Task: estimate the PET-OMat-S (machine-learned potential) result for BrHTl (Immm, orthorhombic).
Answer: lowest optical-branch frequency at the BZ center (negative for an imaginary mode) -188.3 cm-1

Q: What does DFT-r2SCAN give for Sc$_{2}$Se$_{3}$ (scandium sesquiselenide) (R-3c, rhombohedral)?
A: The volume is 24.3 Å³/atom.

Q: What does DFT-PBEsol give for Cu$_{2}$ZnSiS$_{4}$ (CZSiS) (Pmn2$_{1}$, orthorhombic) (at 2.5 gigapascals)?
A: The ε$_{s}$ is 9.5.

Task: estimate the PET-MAD-S 1.6 (machine-learned potential) result for BaGa$_{2}$Mg$_{4}$Si (P4/mmm, tetragonal).
Answer: B$_{0}$ 46 GPa

Q: What does DFT-PBEsol give for Pt$_{4}$W (I4/m, tetragonal)?
A: The formation energy per atom is -0.29 eV/atom.

Q: What does LDA+U give for CuF3 (C2/m) (-1.6% biaxial strain in the (001) plane)?
A: The magnetic moment per atom is 0.50 μ_B/atom.

Q: What does DFT-HSE06 give for LaMgNi$_{2}$P$_{2}$ (P-3m1, trigonal) (-1% (11-20) biaxial strain)?
A: The computed band gap is 0.00 eV.

Task: estimate the DFT (LDA) result for CSi$_{9}$ (R3m, rhombohedral).
Answer: volume 17.9 Å³/atom